Simulation summary

Task: estimate the PBEsol+DMFT at 600 K with a fixed double counting result for FeCo7 (space group Fm-3m).
Answer: magnetic ions' share of the states at the poorer edge of the gap by DMFT, taken as 0 if there is no gap or a wide band sets it 0.00 %

Task: estimate the HSE06 hybrid DFT result for Cd2GeSiAs4 (space group I-4).
Answer: computed least direct gap 0.93 eV

Q: What does r2SCAN meta-GGA give for Ca2Cu2Si (space group Immm)?
A: The formation energy is -0.33 eV per atom.

Task: estimate the derived from the RPA on the volume (on r2SCAN's orbitals) result for ZrCuAl (space group Imma).
Answer: density by the RPA 6.22 g/cm³

Q: What does G₀W₀@HSE06 give for V2SiO4 (space group Fd-3m)?
A: The least direct gap within one spin by G0W0 from HSE06 is 3.55 eV, the splitting of the conduction edge between the spins by G0W0 from HSE06 is 0.00 eV, the band gap by G0W0 from HSE06 is 3.55 eV and the splitting of the valence edge between the spins by G0W0 from HSE06 is 0.00 eV.

Q: What does r2SCAN meta-GGA give for Sr3Cu4Ge4 (space group Immm)?
A: The volume is 20.9 Å³ per atom.

Task: estimate the r2SCAN meta-GGA result for the Ca2H3Cl (10-11) surface (space group P-3m1).
Answer: surface energy 0.46 J/m²

Q: What does HSE06 hybrid DFT give for VOF2 (space group I4cm)?
A: The computed least direct gap is 4.09 eV, the density is 3.22 g/cm³ and the energy above competing phases is 15 meV/atom.
When VOF2 (phase not stated) is measured, the density is 3.396 g/cm³ (293 K, pycnometry).

Q: What does r2SCAN meta-GGA give for Be4SbO7 (space group F-43m)?
A: The density is 4.00 g/cm³, the energy above competing phases is 51 meV/atom, the cohesive energy is 5.48 eV/atom and the states at Fermi level is 0.30 per eV per atom.

Task: estimate the r2SCAN meta-GGA result for AgGaGeS4 (space group P1).
Answer: shear modulus 17 GPa and Young's modulus 43.2 GPa

Q: What does r2SCAN meta-GGA give for the Ni3Ga (111) surface (space group Pm-3m)?
A: The surface energy is 1.82 J/m².

Task: estimate the r2SCAN meta-GGA result for the BiCu3Se4 (102) surface (space group I-42m).
Answer: surface energy 0.28 J/m²

Q: What does r2SCAN+rVV10 give for the 27R-SiC (11-20) surface (space group R3m)?
A: The surface energy is 3.29 J/m².
In experiments on SiC (phase not stated), the mean surface energy is 2.8 J/m² (ceramic).

Q: What does r2SCAN+rVV10 give for the (10-11) surface of TlInSe2 (space group R-3m)?
A: The surface energy is 0.45 J/m².

Task: estimate the TASK result for chalcopyrite MgSiAs2 (space group I-42d).
Answer: computed excess of the least direct gap over the band gap in TASK 0.00 eV

Task: estimate the r2SCAN+rVV10 result for the TiTe3 (10-3) surface (space group P21/m) (remark: perhaps lowered by a distortion).
Answer: surface energy 0.26 J/m²

Q: What does r2SCAN meta-GGA give for Li2Mg3Cl8 (space group R-3m)?
A: The shear modulus is 13 GPa and the Young's modulus is 33 GPa.

Task: estimate the r2SCAN meta-GGA result for Sc2Mo (space group P4/nmm).
Answer: shear modulus 46 GPa and Young's modulus 115 GPa

Q: What does r2SCAN meta-GGA give for the MoMnAs2 (011) surface (space group Pmn21)?
A: The surface energy is 1.12 J/m².

Q: What does r2SCAN meta-GGA give for Zr2Zn2Al (space group Cmmm)?
A: The volume is 17.8 Å³ per atom.

Q: What does r2SCAN meta-GGA give for Ca5V3O12 (space group Pnma)?
A: The density is 3.22 g/cm³, the energy above competing phases is -9 meV/atom, the cohesive energy is 6.02 eV/atom and the states at Fermi level is 0.44 per eV per atom.

Q: What does the RPA on formation and cohesion (on r2SCAN's orbitals) give for Na2SiTeO6 (space group R3)?
A: The cohesive energy by the RPA is 4.38 eV per atom and the formation energy by the RPA is -2.04 eV per atom.

Q: What does HSE06 hybrid DFT give for Y2Si3O3N4 (space group P-421m)?
A: The computed band gap is 4.10 eV.

Task: estimate the r2SCAN meta-GGA result for CoIr (space group P-6m2).
Answer: volume 12.9 Å³ per atom